Computed values

Compound; Symmetry; Theory; Elastic constant C13 [GPa]; Elastic constant C33 [GPa]; Elastic constant C44 [GPa]; Polycrystalline Poisson's ratio ν (Hill average)
TaP (tantalum phosphide); #194; LDA; 31.38; 484.6; 28.36; 0.389